Calculated properties

Ge (space group Fd-3m), ordered alloy with Pb on 1 of 16 Ge sites, neutral Ge15Pb cell of symmetry F-43m, in shear on (111) along [11-2], other stresses relaxed | r2SCAN meta-GGA (remark: not checked against measurements; earlier instabilities weren't tested) | ideal shear strength (first maximum of the true stress) 5.10 GPa | engineering shear strain at peak shear stress 28 % | change in ideal shear strength relative to the pure host -17.6 %
CdTe (cadmium(II) telluride) (space group F-43m, #216), in shear on (001) along [110], other stresses relaxed | r2SCAN meta-GGA (remark: this method missed its lab check) | ideal shear strength (first maximum of the true stress) 4.73 GPa | ratio of ideal shear strength to shear modulus 0.236
Ru (ruthenium metal) (space group Fm-3m, #225), in shear on (001) along [100], other stresses relaxed | r2SCAN meta-GGA (remark: this method missed its lab check; in r2SCAN an instability sets in before the peak) | ideal shear strength (first maximum of the true stress) 38.3 GPa | ratio of ideal shear strength to shear modulus 0.150
MoS2 (molybdenum(IV) sulfide) (space group P6_3/mmc, #194), 2H polytype, in shear on (0001) along [2-1-10], other stresses relaxed | r²SCAN+rVV10 (remark: this method missed its lab check) | ideal shear strength (first maximum of the true stress) 0.65 GPa | ratio of ideal shear strength to shear modulus 0.042
ZrN (space group Fm-3m), under a constant hydrostatic pressure of 4 GPa, in shear on (110) along [1-10], other stresses relaxed, stress and strain counted from the hydrostatic state | DFT (PBEsol) (remark: not checked against measurements; in r2SCAN an instability sets in before the peak) | ideal shear strength (first maximum of the true stress) 30.6 GPa | engineering shear strain at peak shear stress 21 %
Ag3Sn (space group Pmmn), D0a structure, axes b < c < a, in shear on (001) along [010], other stresses relaxed | RPBE (remark: the same calculation in r2SCAN missed its lab check) | ideal shear strength (first maximum of the true stress) 1.86 GPa